| Formula | Symmetry | System | Functional | Remark | Result |
|---|---|---|---|---|---|
| clean Cu(111) surface | - | butylphosphonic acid adsorbed, 1.48 nm² cell | r²SCAN+rVV10 | - | nearest-neighbor distance from the molecule's O to surface Cu 2.03 Å; Q_Bader(adsorbate) -0.06 e |
| α-Si3N4 | P31c | interstitial As, with the pure elements as reservoirs | r²SCAN with HSE06 band edges | a lower state may be missing; not checked against measurements | ΔH_f (E_F = E_VBM + E_g/2) 5.73 eV; energetically most favorable charge state, Fermi level halfway between VBM and CBM 0.00 e |